DFT results

DFT-LDA predicts that a neutral P self-interstitial (Pᵢ) in GaAl₂N₂P in P3m1, No. 156 (vs. pure elements, 24 atoms/cell) (remark: doubtful: it includes the strain energy of another functional's geometry) has an E_f of 3.33 eV.

r²SCAN gives a neutral Si vacancy (next to 7 Nb, 1 Pt and 1 Si) in Nb2PtSi2 in C2/m (30-atom cell, from the pure elements) an E_f of 2.05 eV.

PET-OMat-S (machine-learned potential) predicts that a neutral K self-interstitial (Kᵢ) in KCaAs in P4/nmm, No. 129 (vs. pure elements, 24 atoms/cell) has an E_f of 0.80 eV.

GGA-PBEsol predicts that a neutral Rh-on-As antisite defect (RhAs) in Rh₂Ni₂AsP in P4mm, No. 99 (vs. pure elements, 24 atoms/cell) has an E_f of 3.82 eV.

PET-OMat-S (machine-learned potential) predicts that a neutral Si vacancy defect (VSi) in BeNi₂Si in P4/mmm, No. 123 (vs. pure elements, 32 atoms/cell) has an E_f of 0.76 eV.

PET-OMat-S (machine-learned potential) predicts that a neutral Y vacancy (next to 2 Pd and 2 Se) in Y7Pd2Se2 in Imm2 (33-atom cell, from the pure elements) has an E_f of 2.02 eV.

r2SCAN+SOC predicts that a neutral Cu vacancy (next to 4 Au and 8 Cu) in AuCu4 in Immm (35-atom cell, Cu-rich) (remark: doubtful: it includes the strain energy of another functional's geometry) has an E_f of 0.80 eV.

MACE-MPA-0 (machine-learned potential) predicts that a neutral Ir vacancy in IrInO4 in P2/c (24-atom cell, from the pure elements) has an E_f of 5.51 eV.

r²SCAN predicts that a neutral Cd vacancy defect (VCd) (site 1 of 2) in MgCd₃O₄ in Cmmm, No. 65 (vs. pure elements, 32 atoms/cell) has an E_f of 3.69 eV.

r²SCAN predicts that a neutral Ag-on-Pt antisite defect (AgPt) (next to 5 Ag and 7 Pt) in Pt₇Ag₅ in P2/m, No. 10 (Pt-rich environment, 24 atoms per supercell) has an E_f of -0.18 eV.

r²SCAN predicts that a neutral Na vacancy defect (VNa) in Cs₂NaTlF₆ in Fm-3m, No. 225 (vs. pure elements, 40 atoms/cell) has an E_f of 6.96 eV.

r²SCAN predicts that neutral interstitial O (Oᵢ) in ScAl₃N₄ in Amm2, No. 38 (vs. pure elements, 64 atoms/cell) has an E_f of 0.07 eV.

GGA-PBEsol gives a neutral Ga vacancy defect (VGa) (4-fold site) in SrRu₂IrGa₄ in R-3m, No. 166 (vs. pure elements, 32 atoms/cell) an E_f of 2.32 eV.

BEEF-vdW gives neutral interstitial H (Hᵢ) in FeNiAs in P31m, No. 157 (vs. pure elements, 27 atoms/cell) (remark: not the ground state; doubtful: it includes the strain energy of another functional's geometry) an E_f of 1.09 eV.

HSE gives a neutral Pt vacancy (5-fold site) in Sr2Pt3InGe4 in P-4m2 (30-atom cell, from the pure elements) (remark: doubtful: it includes the strain energy of another functional's geometry) an E_f of 2.65 eV.

SOGGA predicts that a neutral Ge vacancy (site 10 of 10) in Ge10Si5C in P1 (32-atom cell, from the pure elements) (remark: doubtful: it includes the strain energy of another functional's geometry) has an E_f of 2.34 eV.

r²SCAN predicts that a neutral Ge vacancy defect (VGe) (next to 1 C) in Sn₂Ge₃C in Cm, No. 8 (vs. pure elements, 30 atoms/cell) has an E_f of 0.60 eV.

MACE-MPA-0 (machine-learned potential) predicts that a neutral Hf vacancy in BaHfAs2 in P63/mmc (32-atom cell, from the pure elements) has an E_f of 5.09 eV.

HSE predicts that a neutral La-on-Cu antisite defect (LaCu) (4-fold site) in CaLa₂Cu₄Si₄ in Immm, No. 71 (vs. pure elements, 33 atoms/cell) (remark: doubtful: it includes the strain energy of another functional's geometry) has an E_f of 2.73 eV.

r2SCAN+rVV10 gives a neutral Pd vacancy (site 3 of 5) in CrPd14Ga in P4/mmm (32-atom cell, from the pure elements) an E_f of 1.64 eV.

HSE gives a neutral Ag-on-Cu antisite defect (AgCu) (next to 6 Ag and 5 Cu) in Ag₃Cu₄ in P1, No. 1 (Cu-rich environment, 35 atoms per supercell) (remark: doubtful: it includes the strain energy of another functional's geometry) an E_f of 0.08 eV.

rev-vdW-DF2 gives a neutral Ti-on-Sn antisite in Ti2NbSn in P4/mmm (32-atom cell, from the pure elements) an E_f of 1.40 eV.

PET-OMat-S (machine-learned potential) gives a neutral Ru vacancy (next to 8 Al, 1 Ni and 5 Ru) in Ru3CoNi2Al6 in Amm2 (24-atom cell, from the pure elements) an E_f of 1.38 eV.

DFT-LDA gives a neutral In-on-Ga antisite (site 1 of 6) in InGa6As6Sb in Cm (42-atom cell, from the pure elements) (remark: doubtful: it includes the strain energy of another functional's geometry) an E_f of 0.43 eV.